DFT results

HSE06 at r2SCAN's lattice predicts that Ga on In's site next to Si on In's site in bixbyite In2O3 (Ia-3) (charge +1, C1 symmetry) has a ⟨d(Si–O)⟩ over 4 O neighbors of the defect Si of 1.686 Å. PBEsol at r2SCAN's lattice predicts that the silicon-lanthanum pair ($\mathrm{Si_{Hf}}$–$\mathrm{La_{Zr}}$) in hafnium zirconium oxide (HfZrO$_4$) (Pc, No. 7) (polar o-phase, Hf/Zr on alternating (001) planes, q = -1, defect point group C1) has a ⟨d(Si–O)⟩ over 4 O neighbors of the defect Si of 1.693 Å. HSE06 at r2SCAN's lattice predicts that Hf on La's site next to Si on La's site in hexagonal La2O3 (P-3m1) (charge +2, at a 4-fold site of O, C1 but nearly Cs symmetry) has a ⟨d(Si–O)⟩ over 4 O neighbors of the defect Si of 1.656 Å. RPBE at r2SCAN's lattice gives silicon at the germanium position ($\mathrm{Si_{Ge}}$) in α-quartz GeO$_2$ (P3$_1$21, No. 152) (C2-symmetric defect with net charge 0) a ⟨d(Si–O)⟩ over 4 O neighbors of the defect Si of 1.643 Å. PBEsol at r2SCAN's lattice gives the silicon-magnesium pair ($\mathrm{Si_{Al}}$–$\mathrm{Mg_{Al}}$) in θ-Al$_2$O$_3$ (C2/m, No. 12) (C1-symmetric defect with net charge 0) a ⟨d(Si–O)⟩ over 4 O neighbors of the defect Si of 1.651 Å. PBEsol at r2SCAN's lattice predicts that the silicon-aluminum pair ($\mathrm{Si_{Ga}}$–$\mathrm{Al_{Ga}}$) in beta-Ga$_2$O$_3$ (C2/m, No. 12) (charge state +1, occupying a 6-coordinated and a 4-coordinated Ga site, Cs point symmetry) has a ⟨d(Si–O)⟩ over 4 O neighbors of the defect Si of 1.663 Å and a ⟨d(Al–O)⟩ over 3 O neighbors of the defect Al of 1.885 Å.